{"formula": "D03 triiron silicide", "case": "[110] axis strained by -3.6%, remaining dimensions unchanged", "xc": "rMS-RPBEl", "remark": "doubtful", "total energy per atom referenced to zero strain [meV/atom]": 20.85}
{"formula": "Ir₃In₂Al", "sg": "P4/mmm", "case": "+1.2% (001) biaxial strain", "xc": "TM", "volume per atom [Å3/atom]": 16}
{"formula": "Al6PAs5", "sg": "P-4m2", "xc": "r2SCAN0", "calculated band gap [eV]": 2.9}
{"formula": "Sc₂GeSb", "sg": "R-3m", "xc": "HSE06 hybrid DFT", "volume per atom [Å3/atom]": 23}
{"formula": "WCu₅", "sg": "R32", "xc": "PBEsol+SOC", "calculated band gap [eV]": 0.0}
{"formula": "Ti₂SSeTe₂", "sg": "P3m1", "case": "-1.2% (0001) biaxial strain", "xc": "r2SCAN+rVV10", "calculated band gap [eV]": 0.0}
{"formula": "fluorosulfonyl azide", "sg": "Cc", "xc": "rVV10", "minimum optical phonon frequency ω_min at the Γ point (imaginary modes negative) [cm⁻¹]": 49.44}
{"formula": "CaGe", "sg": "Cmcm", "case": "-1.5% (001) biaxial strain", "xc": "DFT (PBEsol)", "electronic density of states near the Fermi level (within about 0.2 eV) [states/eV per atom]": 0.447, "average vF [10⁵ m/s]": 3.845, "total energy per atom referenced to zero strain [meV/atom]": 3.786, "mean in-plane stress (negative in compression) [GPa]": -1.749}